Calculated properties

At the optB88-vdW//rev-vdW-DF2 level, the reaction Al(EtCp)(CH3)2* → Al(EtCp)(CH3)* + CH3* on Al-terminated Ni2Al3(10-11) (remark: the same calculation in rev-vdW-DF2 missed its lab check; the saddle has no imaginary mode on a rigid slab; the saddle is mainly another motion than the bond's breaking; further bonds break past the saddle) shows an ETS relative to the gas-phase reactant of -1.88 eV. According to G0W0@ωB97X-D3(BJ)//ωB97X-D3(BJ), gaseous SnF (name: tin monofluoride) (remark: not checked against measurements) has a vertical ionization energy from occupied level 7 (counted from the HOMO, degenerate levels as one) of 16.2 eV and a vertical ionization energy from occupied level 8 (counted from the HOMO, degenerate levels as one) of 34.6 eV. At the HSE06 ΔSCF on r²SCAN+rVV10 geometries level, an O atom (in C4H13N2OSn; bonded to H and Sn, and to Hf of the surface) of the adsorbed product of the step O-Sn(NMe2)3* + H2O → O-Sn(NMe2)2(OH)* + HNMe2 (earlier: Sn(NMe2)4 binds at O-H and loses NMe2 as HNMe2) on hydroxylated m-HfO2(-111) slab with 2.3 singly coordinated and 2.3 bridge-bonded OH groups per nm² of surface (θ = 0.76 nm⁻²) (remark: its lab check passed, but had no case like this; the product may have lower forms) shows an O 1s core-level binding energy (CLBE, from the surface's pre-adsorption vacuum level, aligned to one measured peak) of 537.42 eV and a ΔBE(O 1s) vs. the substrate peak of 2.23 eV. At the r²SCAN+rVV10 level, the etch step F2(g) → 2 F (each on 2 Zr), with the surface's Zr-O and O-O formed, and Zr-O parted (F2 breaking its F-F bond) on bare monoclinic ZrO2(001) (1.07 nm² cell) (remark: not checked against measurements; other bonds change too; the surface is metastable, as it has a lower form) shows an energy of the product relative to the separated reactants of -6.22 eV. At the r²SCAN ΔSCF level, an O atom (neighbours Zn at 2.09 Å (which has 4 O), In at 2.13 Å (6 O), In at 2.15 Å (5 O), In at 2.23 Å (6 O); 3.03 Å from the defect) at interstitial H (charge -1; as H on metal; nearest metals Zn at 1.7 Å, In at 2.0 Å, Ga at 3.0 Å, In at 3.3 Å and Zn at 3.4 Å) in amorphous indium gallium zinc oxide with an atomic ratio of In:Ga:Zn = 3:2:1 (remark: not checked against measurements; a learned potential made the glass; usually not the lowest form at this charge; includes a lasting rearrangement of the glass; without the cell's charged background, about 0.2 eV higher per unit of positive charge) shows a XPS chemical shift ΔEb of the O 1s level relative to its mean in the defect-free film of -0.69 eV. At the r²SCAN+rVV10 level, the etch step *Zn + *OH + HF(g) + HF(g) → *Zn-F + HF(g) + H2O(g) (HF turning OH into H2O, with a second HF as the proton's relay) on hydroxylated wz-ZnO(0001) with 5.6 bridging OH per nm² (1.08 nm² supercell) (remark: the polar slab has an unscreened field) shows a vacuum-referenced highest occupied eigenvalue of the slab prior to the step of -4.21 eV, an E_LUMO − E_vac of the slab before reaction of -2.67 eV, a vacuum-referenced energy of the slab's highest occupied state after reaction and desorption of any volatile product of -4.83 eV and an E_LUMO − E_vac of the slab (after the step, any gaseous product desorbed) of -3.26 eV. At the r²SCAN on HSE06 geometries level, Mg on B's site next to Mg on B's site in h-BN [P63/mmc] (at the measured lattice, charge -1, spin 1/2, about C1 symmetry, nucleus: B with 3 N at 1.38 to 1.46 Å, 1.38 Å from the atom with the most spin) (remark: this charge is never the stable one) shows a boron-11 quadrupole coupling constant (QCC) of 3.65 MHz and a spin density integrated over the atom's Voronoi cell of -0.010 electrons. At the PBE0-D3(BJ)//ωB97X-D3(BJ) level, the homogeneous gas-phase protolytic reaction between BHBr2 and H2 producing BH2Br and HBr shows an enthalpy change from reactants to products at 298 K of 67.4 kJ/mol.